Calculated properties

| compound | symmetry | system | method | result | measured |
|---|---|---|---|---|---|
| 1T-MoS2 | P-3m1 | - | r²SCAN+rVV10 | highest plasma frequency of any direction 3.81 eV; mean plasma frequency within the layers 3.81 eV | - |
| SrSbH | P21/m | - | r²SCAN | formation energy -0.7 eV/atom | - |
| LaSiH | Cmcm | - | r²SCAN | logarithmic mean energy of the phonons that couple in r2SCAN 26.0 meV; product of λ and the phonons' mean square energy in r2SCAN 544 meV² | - |
| CaN2Ta | #166 | - | PBEsol, quasi-harmonic to first order | mean linear thermal expansion at 300 K by PBEsol 8.7 10⁻⁶/K; mean linear thermal expansion from 300 to 1000 K by PBEsol 10.1 10⁻⁶/K; mean Grüneisen parameter at 300 K by PBEsol 1.94; thermal pressure coefficient at 300 K by PBEsol 5.41 MPa/K | - |
| Ba4Mo5O15 | #83 | - | PBEsol | net magnetic moment 0.0 μB/atom | - |
| TlLaF4 | P4/mmm | - | an optimally tuned hybrid (PBE-based, with a spin-orbit correction) | calculated excess of the least direct gap over the band gap, by the optimally tuned hybrid 0.54 eV | - |
| orthorhombic perovskite erbium orthoaluminate | - | - | r²SCAN | volume 10 Å³/atom | - |
| Mg3ZnO4 | I4/mmm | gap: HSE06, wavelength: 589, thickness: 500 | r²SCAN with independent particles and HSE06's gap, at 589 nm | refractive index at 589 nm, if that lies below the direct gap 1.81; birefringence at 589 nm, if that lies below the direct gap 0.015 | - |
| bismuth(III) chloride | #173 | - | r²SCAN+D4 | net magnetic moment 0.0 μB/atom | - |
| AsISe | #14 | - | r²SCAN+rVV10 | density-of-states mass of the electrons 0.896 mₑ; electron mass in the lightest direction 0.36 mₑ; electron mass in the heaviest direction 1.334 mₑ; electrons' distance to the next band at their edge 0.01 eV; density-of-states mass of the holes 3.419 mₑ; hole mass in the lightest direction 1.493 mₑ | - |
| AgCl6MgSc | #149 | - | r²SCAN+rVV10, averaged at 300 K | mean hole mass 2.77 mₑ | - |
| LuPt | #221 | - | PBEsol | formation energy -1.2 eV/atom | LuPt (Pnma): formation enthalpy = -236.8 kJ/mol (298 K, high temperature calorimetry) |
| P2ScZr | #123 | - | phonons alone in r²SCAN, at 300 K | mean free path of electrons at 300 K in r2SCAN 7.8 nm | - |
| S5Sc4 | #87 | - | r²SCAN | volume 19 Å³/atom | - |
| Na2WO4 | Pbcn | - | r²SCAN+rVV10 | density 5.52 g/cm³; cohesive energy 5.46 eV/atom | - |
| Sn2SiS4 | C2/c | - | r²SCAN+rVV10 | net magnetic moment 0.0 μB/atom | - |